Simulation summary

C12H42Cl14N6Pb [P-1] | r2SCAN+rVV10 | electron occupation of the 2p subshell per nitrogen atom 3.9 | DOS-weighted average of E − E_VBM over occupied N 2p states -7.95 eV | electron occupation of the 1s subshell per hydrogen atom 0.6 | DOS-weighted average of E − E_VBM over occupied H 1s states -6.44 eV | electron occupation of the 6s subshell per lead atom 2.0 | DOS-weighted average of E − E_VBM over occupied Pb 6s states -5.79 eV
Cs1 K2 S4 Sb1 [I-42m, no. 121] | r2SCAN+rVV10 | electron occupation of the 5p subshell per antimony atom 2.5 | electron occupation of the 3p subshell per sulfur atom 4.9 | DOS-weighted average of E − E_VBM over occupied S 3p states -1.00 eV
C10H13N5OS [C2, no. 5] | r2SCAN+rVV10 | electron occupation of the 2p subshell per nitrogen atom 3.3 | DOS-weighted average of E − E_VBM over occupied N 2p states -6.17 eV | electron occupation of the 3p subshell per sulfur atom 4.4 | DOS-weighted average of E − E_VBM over occupied S 3p states -2.34 eV
Mn1 Te8 Ti4 [C2/m, no. 12] | r2SCAN+rVV10 | electron occupation of the 3d subshell per manganese atom 5.5 | occupied Mn 3d band center relative to the Fermi level -3.50 eV | electron occupation of the 3d subshell per titanium atom 2.8 | occupied Ti 3d band center relative to the Fermi level -2.28 eV | electron occupation of the 5s subshell per tellurium atom 1.8 | occupied Te 5s band center relative to the Fermi level -11.47 eV